Ba4Cd3Sn4Zn [Imm2] by r²SCAN → mean distance from Cd to its 3 nearest neighbours 2.842 Å
Al4As4CdO4Zn3 [P1] by HSE → mean distance from Cd to its 3 nearest neighbours 2.338 Å
Ca4ZnCd3Si4 [Imm2] by r²SCAN → mean distance from Cd to its 3 nearest neighbours 2.572 Å